Calculated properties

intermetallic BaSr2Zn [P4mm, tetragonal] by r2SCAN → formation energy per atom -0.09 eV atom⁻¹
intermetallic Sc8Cu2Ag [C2/m, monoclinic] by r2SCAN → formation energy per atom -0.07 eV atom⁻¹
intermetallic CsRb2GaBi2 [Ibam, orthorhombic] by r2SCAN+rVV10 → formation energy per atom -0.43 eV atom⁻¹
intermetallic Ba2InGa4Sn3 [P-4m2, tetragonal] by r2SCAN → formation energy per atom -0.44 eV atom⁻¹
cesium potassium plutonium oxide (Cs2K3PuO6) [C2/m, monoclinic] by r2SCAN+U → formation energy per atom -2.05 eV atom⁻¹
lanthanum magnesium palladium silicide (LaMgPdSi2) [I-4m2, tetragonal] by r2SCAN → formation energy per atom -0.80 eV atom⁻¹
Sc3HfAl8 [P3m1] by r2SCAN → formation energy per atom -0.51 eV atom⁻¹
intermetallic LaY2Au [Pnma, orthorhombic] by r2SCAN → formation energy per atom -0.48 eV atom⁻¹
CaPb4S5 [Immm] by r2SCAN+rVV10 → formation energy per atom -1.02 eV atom⁻¹
rubidium uranium plutonium sulfide (Rb3U2PuS6) [C2/m, monoclinic] by r2SCAN+rVV10 → formation energy per atom -1.83 eV atom⁻¹
francium potassium yttrium fluoride (Fr2KYF6) [Fm-3m, cubic] by r2SCAN → formation energy per atom -3.57 eV atom⁻¹
Ti6C4Sb [Cmcm] by r2SCAN → formation energy per atom -0.88 eV atom⁻¹
VCl4 [P-1] by r2SCAN+U+rVV10 → formation energy per atom -1.21 eV atom⁻¹
Cs2(OH)Br [P21/m, monoclinic] by r2SCAN+rVV10 → formation energy per atom -1.68 eV atom⁻¹
rubidium sodium tin fluoride (RbNa2SnF8) [P2/m, monoclinic] by r2SCAN → formation energy per atom -2.70 eV atom⁻¹
lanthanum rhodium telluride (La5RhTe4) [I4/mmm, tetragonal] by r2SCAN+rVV10 → formation energy per atom -1.59 eV atom⁻¹
intermetallic Co8Zn [I4/mmm, tetragonal] by r2SCAN → formation energy per atom 0.02 eV atom⁻¹
intermetallic Y5HfIr6 [Cmmm, orthorhombic] by r2SCAN → formation energy per atom -0.88 eV atom⁻¹
rubidium telluride (RbTe3) [C2/m, monoclinic] by r2SCAN+rVV10 → formation energy per atom -0.48 eV atom⁻¹
US4Cl [P-1, triclinic] by r2SCAN+rVV10 → formation energy per atom -1.11 eV atom⁻¹
CdZnGeSe4 [I-4] by r2SCAN+rVV10 → formation energy per atom -0.56 eV atom⁻¹
Y3Zn4In2 [C2/m] by r2SCAN → formation energy per atom -0.51 eV atom⁻¹
potassium mercury thorium iodide (K2HgThI6) [R3, rhombohedral] by r2SCAN+rVV10 → formation energy per atom -1.31 eV atom⁻¹
lithium scandium indium chloride (Li2ScInCl6) [R-3, rhombohedral] by r2SCAN+rVV10 → formation energy per atom -2.04 eV atom⁻¹